Simulation summary

## Na₂UGeSe₄ [P2/m, no. 10]
r2SCAN+rVV10 results
absolute value of the spin moment μ_S at the U site (SOC included): 1.88 μB

## Rb3RuCl7 [P4/mbm]
r2SCAN+rVV10 results
number of electrons in occupied 4p states per Rb atom: 6.0
rubidium 4p band centre (filled states only, valence band top at zero): -9.52 eV
number of electrons in occupied 4d states per Ru atom: 6.2
ruthenium 4d band centre (filled states only, valence band top at zero): -3.45 eV
number of electrons in occupied 3p states per Cl atom: 5.5
chlorine 3p band centre (filled states only, valence band top at zero): -2.36 eV

## Sn₃PS₄Cl₃ [R3, no. 146]
r2SCAN+rVV10 results
nearest-neighbour P–S distance: 2.03 angstrom
nearest-neighbour Sn–Cl distance: 2.50 angstrom

## KIn2CrF6 [Pnnm]
r2SCAN+U results
calculated minimum vertical gap between the valence and conduction bands: 2.82 eV